Simulation summary

IGZO (InGaZnO$_4$), oxygen recoil atom, layered, Ga/Zn-ordered structure, axes b < a < c, bonded to 2 Ga and 2 Zn, 182-atom cell at 0 K, kicked along [0.54 1 0.46], 52° from pointing at a bonded neighbour, on a line that passes 1.1 Å from the In atom 4.6 Å ahead, one trajectory after a recoil of 14.3 eV; r2SCAN molecular dynamics (remark: may be off, as a trajectory didn't conserve energy well); minimum In–In distance reached in the cell 3.12 Å; minimum In–O distance reached in the cell 1.80 Å; minimum In–Zn distance reached in the cell 3.33 Å; minimum O–O distance reached in the cell 1.36 Å; minimum O–Zn distance reached in the cell 1.73 Å; minimum Zn–Zn distance reached in the cell 2.63 Å